DFT results

reconstruction of clean monoclinic HfO2(001) in which 2 F were then put in place of O at 11.4 per nm², recoil ejection of HfF4 from the surface, kick along the outward normal to the group HfF4 as a whole with ligands that it shared with its neighbours, which has 2 Hf-O, 1 Hf-F and 4 F-Hf bonds to the surface and whose Hf lies 1.22 Å below the highest atom, 1.06 nm² cell at 0 K, one trajectory after a recoil of 19.1 eV
functional: r2SCAN molecular dynamics
remark: may be off, as the trajectory didn't conserve energy well
greatest force pulling the HfF4 back: 7.70 eV/Å
rise of the HfF4 at the greatest force: 0.63 Å
angle of its flight from the normal (as the HfF4 comes clear): 28 degrees
kinetic energy of its lateral motion (as the HfF4 comes clear): 0.44 eV
kinetic energy of its rotation and vibration (as the HfF4 comes clear): 0.87 eV
kinetic energy of the slab (as the HfF4 comes clear): 2.55 eV